First-principles data

compound & symmetry & system & functional & remark & result \\
\hline
sapphire (Al$_2$O$_3$) & - & aluminum-site bismuth, in the q = +2 charge state & PBEsol (partly with r2SCAN force constants) + T-matrix & not checked against measurements; the defect's scattering is probably a little low; a charged defect's resonance can depend on the cell's size & lowest resonance frequency of phonon scattering from scattering phase shifts, sharp and broad resonances alike 3.3 THz \\
a-Al2O3/a-InGa3Zn2O8 stack & - & O atom (bonded to 2 Ga at 1.79 to 1.93 Å and 1 In at 2.15 Å; 4.6 Å from the defect's centre; 4.6 Å into the amorphous InGa3Zn2O8 from the interface) at an O vacancy (charge 0; 6.5 Å into the amorphous InGa3Zn2O8 from the interface) in a stack & PBEsol ΔSCF on HSE06 geometries & atoms' shifts narrowly missed their lab check; one small model of the interface; not converged with the cell's size & EB − ⟨EB⟩ for O 1s (average taken inside the amorphous InGa3Zn2O8 without the defect) -0.53 eV; initial-state part of ΔEB(O 1s) w.r.t. the mean EB of interior sites in amorphous InGa3Zn2O8 with the defect absent -0.61 eV \\
amorphous phase of In-Ga-Zn-O with 1:4:1 cation stoichiometry & - & Ga atom (bonded to 4 O; 3.99 Å from the defect) at an O vacancy (charge 0; the missing O was bonded to 1 In, 1 Ga and 1 Zn; nearest metals Ga at 1.5 Å, In at 1.6 Å, Zn at 2.2 Å, Ga at 3.3 Å and Ga at 3.6 Å) & HSE06 on r2SCAN geometries & such values missed their lab check; a learned potential made the glass & ⁷¹Ga quadrupole coupling constant (C_Q) -15.2 MHz \\
monoclinic hafnium oxide & - & Li(i)-La(Hf) pair, charge +1, spin 1/2, about C1 symmetry, nucleus: Hf with 7 O at 2.01 to 2.21 Å, 2.21 Å from the atom with the most spin & PBEsol on HSE06 geometries & the isotropic part lacks core polarization & ¹⁷⁷Hf Fermi contact hyperfine interaction -8.76 MHz; ¹⁷⁷Hf anisotropic hyperfine parameter b (A∥ = a + 2b) -0.27 MHz \\
InAs (F-43m) at a substitutional Hg doping level of 5.6×10²⁰ cm⁻³ (In-site dopant fraction x = 3.12%) & - & periodically repeated neutral impurity, at the pure host's r2SCAN+rVV10 lattice constants, SOC not included & LAK on r2SCAN geometries & not checked against measurements & depth of the Fermi level below the VBM 0.161 eV; distance of the Fermi level below the bottom of the conduction band 0.662 eV \\
reaction Cu(hfac)(cod)* + O* → Cu(cyclo[CH2CH2CHCHCH2CHCHCH])(hfac)* + OH* on Cu(111) & - & cod: 1,5-cyclooctadiene, hfac: hexafluoroacetylacetonate & harmonic transition-state theory on r2SCAN+rVV10//rev-vdW-DF2 & the same calculation in rev-vdW-DF2 missed its lab check on barriers & log10(k_rev/s⁻¹) at 300 °C, per site at unit coverages 5.6 \\
H interstitial defect in the vicinity of the orthorhombic HfO2(100)/a-SiO2 interface & - & 1.0 Å deep in the amorphous SiO2 measured from interface #2, number of bonds: 1 to O for charge +1 e, 1 to Hf and 1 to Si for charge -1 e & HISS & one site in one model; the H stays a proton, with its electrons on the stack's own atoms; the same calculation in HSE06 missed its lab check & defect effective U parameter centered on charge state 0 -1.99 eV \\
InMe3 adsorbed on bare WC(0001), ending in W & - & coverage 1.14 per nm², reacted: split into InCH3 (on W) and 2 × CH3 (on W), 2 In-C bonds opened & r2SCAN+rVV10 & - & shortest In-W bond length between adsorbate and surface 2.64 Å; shortest C-W bond length between adsorbate and surface 2.32 Å; shortest H-W bond length between adsorbate and surface 2.17 Å \\
ruthenium (Ru) & P6_3/mmc & Mg_Ru-O_i pair, supercell of 96 sites, pair distance 3.11 Å, 2 shared host neighbours, O with 4 neighbouring Ru & RPBE on rescaled r2SCAN geometries & not checked against measurements & binding energy Eb (positive values indicate an attractive interaction) 0.165 eV \\
bare cubic TaN(100), distorted & - & Cl atom (bonded to Ta of the surface; one of 3 alike) of reacted PCl3 (split into P (on N and Ta) and 3 × Cl (on Ta)), coverage 0.65 per nm² & PBEsol ΔSCF on r2SCAN+rVV10 geometries & not checked against measurements; the thin slab distorts; the surface is metastable, as it has a lower form; the slab is probably too thin, so it may be 0.4 eV off; other products may be lower & Cl 2p3/2 binding energy shift relative to Cl bonded to P in gas-phase PCl3 (work function of the adsorbate-free surface added) -4.71 eV \\
Al3Ti & I4/mmm & interstitial C next to a vacancy of Al, vacancy on the 4d Al site, D022 structure & PBEsol + defect scattering theory & not checked against measurements & average residual resistivity per at.% over crystal directions, dilute limit 24.4 μΩ cm per at.% \\
oxidation of the Si–Si bond in the silicon cluster model Si(SiH3)(OH)2-SiH3 by HO2⁻ in aqueous solution & - & +1 explicit H2O, [etchant] = 1 M, multi-step oxidation mechanism & ωB97M-V/SMD//B3LYP-D4 & this method missed its lab check; no saddle was found, so a constrained structure stands in for it; with so few waters the separated reactants lie too high, so the etchant seems too reactive & ΔG_TS1 relative to the sum of the isolated reactants (Si–O bond making, T = 25 °C) 12.1 kJ/mol \\
gaseous Mo(C4H6)(CO)3 & - & name: (butadiene)tricarbonylmolybdenum & binary-encounter-Bethe (BEB) theory on G0W0 levels//ωB97X-D3(BJ) & not checked against measurements & ⟨σ_ion v⟩ for Maxwellian electrons at kT_e = 2 eV 1.4e-15 m³/s; ⟨σ_ion v⟩ for Maxwellian electrons at kT_e = 3 eV 8e-15 m³/s; ⟨σ_ion v⟩ for Maxwellian electrons at kT_e = 5 eV 4.1e-14 m³/s; ⟨σ_ion v⟩ for Maxwellian electrons at kT_e = 10 eV 1.9e-13 m³/s \\
cubic yttrium oxide & - & Zr(Y)-Ca(Y) pair, charge +1, spin 1/2, on the Y site with 6 O at a mean 2.28 Å and the Y site with 6 O at a mean 2.28 Å, about C1 symmetry, nucleus: O with 3 Y at 2.30 to 2.54 Å and 1 Ca at 2.50 Å, with the most spin & hybrid DFT (HSE06) & - & ¹⁷O principal hyperfine coupling constant (smallest in magnitude) 79.3 MHz; intermediate-magnitude principal value of the ¹⁷O hyperfine tensor 80.7 MHz; largest-magnitude principal value of the ¹⁷O hyperfine tensor -268 MHz; A_iso^core(¹⁷O) 98.9 MHz \\
reaction Al(dmap)(CH3)* → Al(CH3)* + dmap* on Al/Cu-terminated η2-CuAl(001) (axes b < c < a) & - & dmap: 1-dimethylamino-2-propoxide & rev-vdW-DF2 & this method missed its lab check; DFT didn't follow the whole path & forward activation barrier from the adsorbed reactant 0.88 eV \\
NbSi2 & P6222 & interstitial Ag & DFT (r2SCAN) & not checked against measurements & solution energy of Ag relative to bulk Ag 4.96 eV \\
clean Si0.5Ge0.5(001)-(2×1) surface & - & band of the Si-H stretch of SiH bonded to two Ge and Si (one mode per cell) at the reacting site after the step SiH4(g) → SiH3* + H* (at the two atoms of one dimer (bare Si and bare Si)), slab model with a cell area of 2.5 nm² & DFT-PBEsol & not checked against measurements; the product may have lower forms & surface-normal component of the infrared intensity per cell 9.7 km/mol \\
dinickel silicide (Ni2Si) & Pnma & B bound to the Ni vacancy, the lowest of the inequivalent Ni sites, B next to 8 Ni, one Si atom moved from its own site to a site of Ni, including the vacancy's formation, B taken from α-rhombohedral B, removed Ni referred to the pure element & RPBE on rescaled r2SCAN geometries & not checked against measurements & solution energy without ZPE correction 2.58 eV \\
amorphous indium gallium oxide with an atomic In:Ga ratio of 2:1 & - & 13 O atoms (those within 4 Å of the defect) at interstitial H (charge -1; as H on metal; nearest metals In at 1.8 Å, Ga at 2.5 Å, Ga at 2.8 Å, Ga at 2.9 Å and Ga at 3.0 Å) & DFT (r2SCAN) & not checked against measurements; a learned potential made the glass; usually not the lowest form at this charge; includes a lasting rearrangement of the glass; without the cell's charged background, about 0.2 eV higher per unit of positive charge & initial-state contribution to the mean oxygen 1s binding-energy shift from the same atoms in the absence of the defect 0.12 eV \\
amorphous phase of In-Ga-Zn-O with 1:3:6 cation stoichiometry & - & Zn atom (bonded to 4 O at 1.92 to 2.06 Å), defect-free quenched configuration #8 & DFT (r2SCAN) & such values missed their lab check; a learned potential made the glass & ⁶⁷Zn quadrupolar coupling constant C_Q -19.7 MHz; quadrupolar asymmetry 0.69 \\
rutile titanium dioxide & - & Mg(Ti)-F(O) pair, charge 0, spin 1/2, about C1 symmetry, nucleus: O with 1 Mg at 2.06 Å and 2 Ti at 2.06 to 2.11 Å, with the most spin & hybrid DFT (HSE06) & this charge is never the stable one & Np↑ − Np↓ in the atom's PAW sphere 0.702 electrons \\
amorphous In-Zn oxide (In:Zn = 1:1) & - & In atom (bonded to 5 O; 3.56 Å from the defect) at interstitial H (charge -1; as H on metal; nearest metals Zn at 1.7 Å, In at 1.9 Å, Zn at 2.9 Å, Zn at 3.3 Å and Zn at 3.4 Å) & LAK on r2SCAN geometries & such values missed their lab check, which had only other elements; a learned potential made the glass; usually not the lowest form at this charge; includes a lasting rearrangement of the glass & quadrupole coupling constant C_Q of ¹¹⁵In -167 MHz \\
low quartz (silica) & - & K(i)-Ge(Si) pair, charge 0, spin 1/2, about C1 symmetry, nucleus: O with 1 Si at 1.60 Å, 1 Ge at 1.86 Å and 1 K at 2.46 Å, 1.86 Å from the atom with the most spin & DD-PBE0 on HSE06 geometries & this charge is never the stable one & ¹⁷O hyperfine coupling (Axx + Ayy + Azz)/3 -50.6 MHz; anisotropic part b of the ¹⁷O hyperfine interaction (A∥ = a_iso + 2b) -6.65 MHz; ¹⁷O NQCC -6.38 MHz; Voronoi atomic spin population ρ 0.043 electrons \\
gaseous ZrO(OH)2 & - & name: dihydroxooxozirconium & binary-encounter-Bethe (BEB) theory on G0W0 levels//ωB97X-D3(BJ) & not checked against measurements & peak electron-impact TICS 10.7 Å²; electron ionization (EI) cross-section peak energy 87 eV \\